Calculated properties

| Formula | Space group | System | Functional | Result |
|---|---|---|---|---|
| NaBiNb4O4F16 | C2, monoclinic | - | r2SCANh | ε_∞ 2.61; minimum optical phonon frequency at q = 0 34 1/cm; highest phonon frequency at Γ with the non-analytical term correction 1009 1/cm |
| Y2CTe | Fd-3m | - | r2SCAN meta-GGA | magnetic moment per atom 0.00 μB/atom |
| SnV2O4F2 | C2/m, monoclinic | temperature: 300 | Boltzmann equation in PET-OMat, on a structure that the potential relaxed and DFT didn't | κ_C/(κ_P + κ_C) at room temperature (phonon BTE, ML potential) 2.40 %; 4ph share of the total scattering rate of heat-carrying phonons at room temperature (phonon BTE with an ML potential) 5.4 %; MLIP-BTE mean free path Λ_50 at 50% thermal conductivity accumulation at room temperature 36.6 nm; κ_L along a at room temperature (MLIP, BTE) 7.17 W/mK; lattice thermal conductivity along the b axis at room temperature from the Boltzmann transport equation with a machine-learning potential 20.34 W/mK; κ_L along c at room temperature (MLIP-BTE) 9.88 W/mK |
| nitrogen trifluoride | R3m, rhombohedral | - | HSE06 hybrid DFT | calculated band gap 9.02 eV |